First-principles data

Task: estimate the r²SCAN result for V$_{17}$S$_{32}$ (P$\bar{1}$).
Answer: volume per atom 18 Å^3/atom

Q: What does HSEsol give for Ge$_{5}$SeS$_{4}$ (C2/m)?
A: The volume per atom is 20 Å^3/atom.

Task: estimate the r²SCAN result for Sr$_{2}$Ce$_{2}$O$_{5}$ (Pbam).
Answer: volume per atom 17 Å^3/atom

Q: What does r²SCAN give for Fe$_{3}$Ni$_{9}$Zn$_{2}$P$_{7}$ (P$\bar{6}$)?
A: The volume per atom is 12 Å^3/atom.

Q: What does r²SCAN give for Ge2SiN4 (R-3)?
A: The volume per atom is 12 Å^3/atom.

Q: What does r²SCAN give for Ni8Zn3GeSi12 (Imm2)?
A: The volume per atom is 13 Å^3/atom.

Task: estimate the r²SCAN result for Ba$_{2}$PdSi (P2$_{1}$/m).
Answer: volume per atom 32 Å^3/atom

Task: estimate the r²SCAN result for CuAu$_{3}$Al$_{2}$ (P4mm).
Answer: volume per atom 15 Å^3/atom